Within SCAN, a (11$\bar{2}$0)-oriented surface of BaAgAs (P6$_3$/mmc, hexagonal) (11.4 Å film) (remark: doubtful: it includes the strain energy of another functional's geometry) is found to have a surface energy per unit area of 0.8 J m⁻². Al$_4$PAs$_2$Sb (R3m, rhombohedral) was studied in DFT (PBEsol), where its a-axis length equals 4.062 Å and its c lattice constant equals 39.92 Å. A (001)-oriented surface of rock-salt ZrC (Fm$\bar{3}$m, cubic) (9.4 Å film) was studied in DFT-LDA, where its work function Φ equals 4.1 eV. When ZrC (Fm-3m) is measured, the work function is 3.8 eV. A (001)-oriented film of ThGe$_2$ (about 10 Å thick, with Zr for the outermost Th) was studied in DFT (PBEsol), where its calculated band gap equals 0.0 eV. Al substituting for Si (site 2 of 3) in NbSi3C4 (P3m1) (1 in 12) was studied in PET-OMat-S (machine-learned potential), where its substitutional energy equals 0.4 eV. Within DFT (PBEsol), a (110)-oriented surface of TiCrH (Amm2, orthorhombic) (5.0 Å film) (remark: doubtful) is found to have a work function Φ of 3.6 eV. Within DFT (PBEsol), a two-dimensional structure of Sb$_3$AsP$_3$I$_3$ (remark: doubtful) is found to have an ionisation energy of 5.2 eV. A (10$\bar{1}$0)-oriented surface of hcp Y (12.5 Å film) was studied in DFT (r2SCAN), where its mean density of states in a window of roughly ±0.2 eV centred on E$_F$ equals 1.742 states/eV per atom. Within DFT-LDA, Ca2SeS (P4/mmm) (remark: doubtful: it includes the strain energy of another functional's geometry) is found to have an alloy formation enthalpy from the Fm$\bar{3}$m parent compounds CaS and CaSe of 16.28 meV/atom. Within DFT (PBE), a neutral La interstitial in LaFeSi (P4/nmm, tetragonal) (24-atom cell) is found to have a mean density of states in a window of roughly ±0.4 eV centred on E$_F$ of 0.718 states/eV per atom. Neutral antisite Cd on the Zn sublattice (site 1 of 2) in CdHgZn$_2$S$_4$ (P3m1, trigonal) (under +2.4% of biaxial strain in the (0001) plane, 32-atom cell, from the pure elements) was studied in DFT (PBEsol), where its E$_{form}$ equals 0.2 eV. Within DFT-LDA, ScInGaAlO$_6$ (R3, rhombohedral) is found to have a conduction-band effective mass of 0.36 mₑ.